{"compound": "InAl2P2As", "system": "(100)-oriented film, roughly 8 angstroms thick, using the ordered phase's crystallographic axes, outermost arsenic atoms replaced by antimony", "method": "r2SCAN meta-GGA", "VBM depth below vacuum [eV]": 5.05}